Calculated properties

At the r2SCAN+rVV10 level, the reaction In-O + H2 → In-H + H-O of one molecule with one In-O bond in non-crystalline InGaZnO4 (typical site, 2.18 Å In–O bond between the attacked In (bonded to 5 O) and the leaving O (bonded to 1 Ga, 1 Zn and 1 In, at 114° and 126° to the bond)) (remark: a learned potential made the glass; reducing the cations instead may be far more favourable) shows a zero-point energy correction to the transition-state energy relative to the free gas and the empty glass of 0.11 eV.
At the HSE level, a Ni_i center in baddeleyite-type HfO2 (N↑ − N↓ equivalent to 1 μB at q = +1 and 0 μB at q = 0) (remark: a lower electronic state was found; the host also self-traps holes; such energies were too low in their lab check) shows a classical (Franck-Condon) emission energy for radiative hole capture at charge 0 of 2.84 eV.
According to r2SCAN+rVV10//rev-vdW-DF2, the reaction Hf(NH2)Cp2* → HfCp2* + NH2* on Hf/N-terminated HfN(100) (remark: this method puts whole depositions too far uphill) has a reaction energy for separately adsorbed reactants and products of 0.51 eV.
At the level of a mean-field microkinetic model on optB88-vdW//rev-vdW-DF2 (worse than guessing on published processes), thermal ALD of Cu on Cu(111) from Cu(hfac)(cod), then O2, then NH3 (doses: 10 Pa for 2 s then 100 Pa for 10 s then 100 Pa for 10 s, with 5 s purges, cod: 1,5-cyclooctadiene, hfac: hexafluoroacetylacetonate) (remark: this model missed its lab check; the precursor already loosens a ligand as it lands; the model has no sink for the precursor's carbon, so any that stays limits growth; saturation is unsure, as dense layers rebuild the surface; self-limited growth; not yet steady) shows a net Cu atom uptake per ALD cycle at 300 °C of 0.34 atoms/nm².
According to ωB97X-D3(BJ), gaseous La(NEtMe)2(OH)⁻ (doublet, anion of: bis(ethylmethylamido)(hydroxo)lanthanum) has a shortest La–N bond length (central atom to ligand) of 2.356 angstrom, a longest centre–ligand distance r_max(La–N) of 2.367 angstrom, a d(La–O) of 2.219 angstrom, a N-La-N bond angle of 105 degrees, a smallest ∠(N–La–O) of 103 degrees and a largest ∠N–La–O of 111 degrees.
According to r²SCAN, the N_P–P_In complex in zinc-blende InP [F-43m, No. 216] (charge state 0) (remark: such values missed their lab check, which had only other elements; one k-point can split like atoms by about 0.3 eV) has an initial-state P 2p core-level binding energy shift relative to the pristine crystal for an atom 1.5 Å from the defect center of 1.52 eV, a mean initial-state In 3d binding energy shift of 3 atoms at 2.9 Å from the defect centre, relative to the pristine crystal of -0.35 eV, a mean initial-state P 2p binding energy shift of 3 atoms at 3.2 Å from the defect centre, relative to the pristine crystal of 0.66 eV, a mean initial-state In 3d binding energy shift of 5 atoms at 4.3 Å from the defect centre, relative to the pristine crystal of 0.21 eV and a mean initial-state P 2p binding energy shift of 3 atoms at 5.1 Å from the defect centre, relative to the pristine crystal of -0.21 eV.
At the r²SCAN level, an O atom (bonded to 1 In, 1 Ga and 1 Zn; 2.98 Å from the defect) at interstitial H (charge -1; as a hydroxyl; nearest metals Ga at 2.3 Å, Ga at 2.4 Å, In at 2.8 Å, In at 2.8 Å and Zn at 2.9 Å) in a-InGaZnO (In:Ga:Zn = 1:1:2) (remark: such values missed their lab check; a learned potential made the glass; it may ionize in a larger cell; metals trap two of the electrons, and in HSE06 such forms are almost never as stable as charge +1; includes a lasting rearrangement of the glass; the sign means little, as η is near 1) shows a ¹⁷O C_Q of 4.53 MHz and a η (EFG) of 0.96.
At the r2SCAN ΔSCF on r2SCAN+rVV10 geometries level, a C atom (bonded to 3 H and O) of intact adsorbed MeOH on bare Si(111) reconstructed 2×2 with adatoms and rest atoms (surface concentration Γ = 0.65 nm⁻²) (remark: the real surface's full reconstruction is left out; less sure, as electrons probably drifted into a level that the hole pulls down) shows a C 1s core-level binding energy (CLBE, from the surface's pre-adsorption vacuum level, aligned to one measured peak) of 292.56 eV.
At the r2SCAN+rVV10 level, the Al(001)/PbTiO3(001)/SrRuO3(001) capacitor, listed top to bottom, with SrO-ended SrRuO3 and tetragonal P4mm PbTiO3, in short circuit (TiO2-ended film 17 cation planes thick, cubic perovskite SrRuO3 and fcc Al in-plane matched to the film, abrupt single-domain, down-polarized state reached by spontaneous switching from up) (remark: not checked against measurements; an electrode reconstructed; carriers spilled into the film in r2SCAN+rVV10, so barriers and fields reflect a pinned band edge, not the interface) shows a polarization perpendicular to the film for the geometry of its central layers, taken at zero electric field of 87.6 μC cm⁻² and an electric displacement D at the film center of 87.6 μC cm⁻².
At the LAK on r2SCAN geometries level, an O atom (bonded to 1 In and 2 Ga; 2.96 Å from the defect) at an O vacancy (charge +2; the missing O was bonded to 1 In, 1 Ga and 1 Zn; nearest metals Zn at 2.4 Å, Ga at 2.8 Å, In at 2.9 Å, Ga at 3.1 Å and Ga at 3.2 Å) in a-InGaZnO (In:Ga:Zn = 1:2:1) (remark: such values missed their lab check; a learned potential made the glass) shows a ¹⁷O C_Q of 5.56 MHz.
At the harmonic transition-state theory on rev-vdW-DF2 level, the elementary step Si2H6(ads) + Cl(ads) → SiH3SiH2(ads) + HCl(ads) on Si-terminated NbSi2(10-12) at a precoverage of 9.1 Cl nm⁻² (periodic surface cell of 1.53 square nanometres) (remark: this method missed its lab check on clean surfaces' barriers; the surface itself rearranges; the layer rearranges into a lower form than its reference; the layer rearranges into a higher form than its reference, and a lower one may exist; an adsorbed state may be short-lived; the layer has a lower arrangement that the search missed; the barrier may be too high, as the path starts above the reactants' lowest state; the search may have missed a lower arrangement of the layer; may include a further rebuilding of the surface) shows a common logarithm of the rate constant of the back reaction in s⁻¹ per site, at 300 °C and unit coverages of 2.1.
According to ωB97X-D3(BJ), gaseous ZrH(iPr)3⁻ (doublet, rearranged, anion of: hydridotriisopropylzirconium) has a charge on the Zr atom from Hirshfeld population analysis (HPA) of 0.31 e and a Hirshfeld spin population on the Zr atom of 0.75.
At the PBEsol on HSE06 geometries level, a Ti_Y center in cubic Y2O3 [Ia-3, No. 206] (charge +2, spin 1/2, on the Y site with 6 O at a mean 2.28 Å, about C1 symmetry, nucleus: Y with 6 O at 2.21 to 2.40 Å, 2.25 Å from the atom with the most spin) shows an atomic spin population (Voronoi partitioning) of -0.010 electrons.
According to HSE06 on r2SCAN geometries, crystalline InGaZnO4 (R3m) at a substitutional Te doping level of 1.4×10²¹/cm³ (In-site fraction 11.1%) (crystal with separate Ga and Zn layers, neutral dopants in a periodic supercell, undoped r2SCAN lattice parameters, C_s site symmetry, without SOC) (remark: this method missed its lab check; another form is close in energy, and other methods may prefer it) has a calculated shift in band-gap energy when the undoped host is given as many electrons, balanced by a uniform positive background charge of -0.130 eV, an optical gap widening in a charged cell of the undoped host with as many extra electrons and a uniform positive background of 1.257 eV, an optical effective mass of the undoped host with the same number of electrons added in a jellium background of 0.443 m_e and a bare plasma energy of the jellium-doped host at the same electron density of 2.06 eV.
At the harmonic transition-state theory on r2SCAN+rVV10//rev-vdW-DF2 level, scission of surface-bound SiF(CH3)3 into surface-bound SiF(CH3)2 and CH3 on Pt(111) (remark: the same calculation in rev-vdW-DF2 missed its lab check on barriers) shows a decadic logarithm of the forward rate coefficient in s⁻¹ at 200 °C of 1.9, a decadic logarithm of the forward rate coefficient in s⁻¹ at 300 °C of 3.6, a decadic logarithm of the forward rate coefficient in s⁻¹ at 400 °C of 4.8, a common logarithm of the rate constant of the back reaction in s⁻¹ per site, at 300 °C and unit coverages of -6.3 and a log10 of the reactive sticking probability at 300 °C of -6.6.
At the LAK on r2SCAN geometries level, AlP (F-43m) with Ge on 6.25% of the P sites (1.5×10²¹ cm⁻³) (periodic array of neutral dopants, at the undoped r2SCAN lattice, no spin-orbit coupling) (remark: not checked against measurements; its carriers are neither clearly free nor bound) shows an energy of the lowest split conduction-band-edge level in the doped crystal relative to the undoped edge of 0.036 eV, a CB-edge spectral weight in the lowest split level of 33 %, an energy shift on doping of the second-lowest component of the split conduction band minimum of 0.091 eV and a spectral weight of the first excited sublevel of the split conduction band minimum (CBM) of 66 %.
At the r2SCAN on r2SCAN+rVV10 geometries level, a substrate-free ZrO2 film with a thickness of 6 cation layers, cut parallel to the (011) plane of the polar Pca21 crystal (without surface passivation, polar axis along [001]) (remark: not checked against measurements) shows a ΔE_bulk of the parent phase relative to the m-phase (P21/c) of 50.0 meV per cation.
According to HSE, the Li_Ga–Mn_Ga complex in α-GaN (lowest-energy configuration for each charge state) (remark: not checked against measurements) has a formation energy change ΔE_form at the VBM for defect charge -1 and a -1.5% hydrostatic change in cell volume of 6 meV, a formation energy change ΔE_form at the VBM for defect charge -1 and a +1.5% hydrostatic change in cell volume of -17 meV, a change in defect formation energy at -2% biaxial strain in the (001) plane for charge state -1, with the Fermi level at the VBM of 13 meV, a change in defect formation energy at +2% biaxial strain in the (001) plane for charge state -1, with the Fermi level at the VBM of -257 meV, a ΔE_form (-1% strain, uniaxial stress ∥ [100], q = -1, E_F at VBM, most stable orientation) of -50 meV and a ΔE_form (+1% strain, uniaxial stress ∥ [100], q = -1, E_F at VBM, most stable orientation) of -80 meV.
At the r²SCAN level, a F_i center in quartz (SiO2) [P3221, No. 154] (net spin moment: 0 μB for charge +1, 1 μB for charge 0, metastable defect configuration for charge +1) (remark: the same atoms are lower as another defect; one charge would lose its carrier to a band; such energies were too low in their lab check) shows a vertical emission energy for radiative capture of an electron by the defect in charge state +1 of 1.89 eV and an E_abs for hole photoemission to the valence band from q = +1 (vertical) of 4.72 eV.
According to RPBE, W_2 on Ru(0001) with every fcc hollow filled by H (putative global minimum, including any reaction with the surface) (remark: the same calculation in r2SCAN+rVV10 missed its lab check; it reacts with the surface, and a lower structure may well be missing) has an energy per atom to break the cluster up completely into isolated adatoms on the surface of 0.74 eV.
According to rev-vdW-DF2, the band of the Al-C stretch of CH3 bonded to Al (mixed with the rock of CH3 bonded to Al; one mode per cell) at the reacting site after the step AlMe3 → AlMe2* + Me* on bare Rh(111) (1.0 nm² cell) (remark: such values missed their lab check in r2SCAN+rVV10; the product may have lower forms) has a harmonic frequency ω of 668 cm⁻¹.
At the r2SCAN+rVV10 level, an O atom (bonded to C and Si, and to Al of the surface) of intact adsorbed Si(OEt)4 on pristine Al(111) (surface concentration Γ = 0.91 nm⁻²) shows a r(O-C) of 1.48 angstrom, a r(O-Si) of 1.66 angstrom, an interatomic distance of the O-Al bond (adsorbate to substrate) of 2.27 angstrom and a vertical distance above the highest heavy atom of the adsorbate-free surface of 2.5 angstrom.
According to r²SCAN, a germanium vacancy (V_Ge) near the interface of SiO2 with (001)-oriented Si0.5Ge0.5 biaxially strained to match silicon (at a depth of 3.3 Å in the Si0.5Ge0.5 from interface 2, with 2 Ge + 2 Si as nearest neighbors) (remark: one site in one model; shallow levels aren't counted; a nearby site is lower; a lower state of another sort isn't counted) has a stable charge state for E_F from E_V to E_C in Si0.5Ge0.5 of -1 e.
At the r²SCAN level, Ti on C's site at the 90° Shockley partial in C [Fd-3m] (Burgers vector 1/6⟨112⟩, line along ⟨110⟩, glide plane (111), core structure: glide set, with the double-period reconstruction, one defect per 10.1 Å of line) (remark: this method missed its lab check in Si) shows a binding energy to the dislocation in charge state 0 (positive = attractive) of 4.06 eV and a binding energy to the dislocation in charge state -1 (positive = attractive) of 5.11 eV.